First-principles data

hybrid DFT (HSE06) predicts that interstitial H near the interface of nitrided SiO₂ on 4H-SiC(11-20) (4.9 Å inside a-SiO₂ from interface 2, coordinated by 1 O (q = +1) or 1 Si (q = -1)) (remark: one site in one model; a metastable level; its depth differs with its charge; this method missed its lab check) has an E(0/-1) − EV in terms of the 4H-SiC valence band edge of 1.64 eV, an ε(0/-1) relative to the conduction band minimum of 4H-SiC, measured downward of 1.49 eV, a thermodynamic transition level ε(0/-1) relative to the valence band maximum of amorphous SiO₂ of 4.21 eV and an E_CBM(a-SiO₂) − ε(0/-1) of 3.26 eV.